Ba2CePuO6 in Fm-3m by HISS → electron effective mass 1.58 m_e
NaBrF2 in R-3m, pressurized to 15 GPa by r2SCAN → electron effective mass 0.73 m_e
GeHfO3 in Pm-3m, pressurized to 12 GPa by PBEsol → electron effective mass 0.26 m_e
rocksalt AlN by LDA → electron effective mass 0.40 m_e
ScAl2Ga2N5 in I-4m2 by r2SCAN → electron effective mass 0.58 m_e
SrSbS4 in P-1 by HSE06 → electron effective mass 0.45 m_e
ZrSnPtS6 in P3m1 by rev-vdW-DF2 → electron effective mass 0.54 m_e
Sr2NbN3 in C2/c by PBEsol (remark: doubtful) → electron effective mass 0.96 m_e
CsTlMg2Sb2 in P-3m1 by r2SCAN → electron effective mass 0.14 m_e
Sr5N2Se2 in C2/m, +3% biaxial strain in the (001) plane by PBEsol → electron effective mass 0.22 m_e
Rb2Sb2TeSe3 in P1 by PBEsol → electron effective mass 0.44 m_e
K2TeI2Br2 in Pmmn by r2SCAN → electron effective mass 0.58 m_e
K4AuCuAsP in Cm, pressurized to 3 GPa by PBEsol → electron effective mass 0.28 m_e
LaFCl2 in R3m, pressurized to 8 GPa by HSE06+D3 (remark: doubtful: two programs disagree under rev-vdW-DF2) → electron effective mass 0.78 m_e
LiBaSbICl5 in P1 by TASK → electron effective mass 0.99 m_e
Cs3SbO4 in Imm2 by LDA+U → electron effective mass 0.39 m_e